Simulation summary

With r²SCAN+rVV10, we obtain for Sc3TiMnP5 in R3m a volumetric mass density of 3.80 g/cc, an energy relative to the most stable decomposition products of 88 meV/atom, a cohesion energy of 5.20 eV/atom and a DOS at the Fermi level of 0.29 per eV per atom. With r2SCAN meta-GGA, we obtain for Na4WSe4S in P2_1/c a volumetric mass density of 3.77 g/cc, an energy relative to the most stable decomposition products of 40 meV/atom and a cohesion energy of 3.50 eV/atom. Calculations on Ca2RuO5 in P-1 with r2SCAN meta-GGA yield a volume of 13 A^3/atom. Calculations on Cd3IrO6 in R-3 with r2SCAN meta-GGA yield a volume of 13 A^3/atom. With r2SCAN meta-GGA, we obtain for Ru3H in P6_3/mmc a calculated bandgap energy of 0.0 eV. Calculations on Na2Sn2Se3 in Cc with rev-vdW-DF2 yield a magnetization M of 0.0 Bohr magnetons per atom. Calculations on Cs3PrN2 in P-1 with r2SCAN meta-GGA (remark: 4f moments left out) yield a site magnetic moment (max.) of 0.13 Bohr magnetons, a μ_0M_s of 0.00 T and a modulus of the electron spin polarization P(E_F) of 0.00 %. Calculations on Ba3B19O7 in Pmn2_1 (nonmagnetic calculation) with r2SCAN meta-GGA yield a volumetric mass density of 4.17 g/cc and a cohesion energy of 6.33 eV/atom.